Crystal; Symmetry; System; measured; Functional; Remark; Energy of formation [eV/atom]
cubic In2PdRh; Fm-3m; -; -; HSE; -; -0.65
trigonal SSb4Se; P-3m1; -; -; r²SCAN+rVV10; -; -0.11
GeSn2S4Se2; C2/m; -; -; MS0; doubtful: it includes the strain energy of another functional's geometry; -0.31
hexagonal Al2CoSn; P63/mmc; -; -; SevenNet-l3i5 (machine-learned potential); -; -0.16
orthorhombic CaMgP4Pb2; Aem2; -; -; MACE-MPA-0 (machine-learned potential); -; -0.13
Sc3VN4; P2/c; -; -; GGA-PBEsol; -; -1.85
monoclinic Bi5O12V2; C2/m; FM ordering; -; WC; doubtful: it includes the strain energy of another functional's geometry; -1.78
trigonal CdCrI6Tl; P312; -; -; rSCAN; doubtful: it includes the strain energy of another functional's geometry; -0.80
trigonal Co3Cu4Fe3; P3m1; -; -; MACE-MPA-0 (machine-learned potential); -; 0.09
hexagonal vanadium monocarbide (VC); P63/mmc; starting from the wurtzite structure; VC (NaCl type, Fm-3m): formation enthalpy = -100.9 kJ/mol, or -0.5229 eV/atom; PET-MAD-S 1.6 (machine-learned potential); -; -0.53
rhombohedral AuCuF6; R-3; -; -; GGA-PBEsol; -; -1.18
MnFe3Ga4; P4/mmm; -; -; MACE-MPA-0 (machine-learned potential); -; -0.08
Zr4CrS4; I4/m; -; -; GGA-PBEsol; -; -1.32
PdAuSi4; P4/mmm; -; -; MS-B86bl; -; 0.06
tetragonal Au3Mg4; I4/mmm; -; -; r²SCAN; -; -0.46
rhombohedral Mg2Pt3Zr2; R-3m; -; -; PET-OMat-S (machine-learned potential); -; -0.88
orthorhombic LuO4W; Cmmm; -; -; HSE; -; -2.60
monoclinic Mo8Nb2Ta; C2/m; -; -; LDA; doubtful: it includes the strain energy of another functional's geometry; -0.09
PuPt5; R3m; -; PuPt5 (phase not stated): formation enthalpy = -265 kJ/mol (298 K, Knudsen effusion mass spectrometry); r²SCAN; -; -0.65
tetragonal Ni4Zr3; I4/mmm; -; -; GGA-PBEsol; -; -0.31
hexagonal B6MgTa2; P6/mmm; -; -; LDA; -; -0.62
hexagonal PuRu2; P63/mmc; -; -; GGA-PBEsol; -; -0.19
HgScAlSe2Te2; C2; -; -; MACE-MPA-0+D3(BJ) (machine-learned potential); -; -0.66
monoclinic Co2Mn3; C2/m; -; -; AM05; "not the ground state; doubtful: it includes the strain energy of another functional's geometry"; 0.00
SmTi2AlN; P4/mmm; -; -; PET-OMat-S (machine-learned potential); -; -0.76
Ta3WSeTe7; R3m; -; -; OFR2; doubtful: it includes the strain energy of another functional's geometry; -0.33
orthorhombic GaLu2Si2; Immm; -; -; HSE; doubtful: it includes the strain energy of another functional's geometry; -0.71
Mo2CrPtN; P4/mmm; -; -; MACE-MPA-0 (machine-learned potential); -; -0.36
cubic Cu4InZn; F-43m; -; -; r²SCAN-L; doubtful: it includes the strain energy of another functional's geometry; 0.02
cubic Fe7Rh; Fm-3m; -; -; MACE-MPA-0 (machine-learned potential); -; 0.10
Nb8Ru3Cu5; P4mm; -; -; MACE-MPA-0 (machine-learned potential); -; 0.00
Zr3Fe2Cu; P4/mmm; -; -; LDA; -; -0.25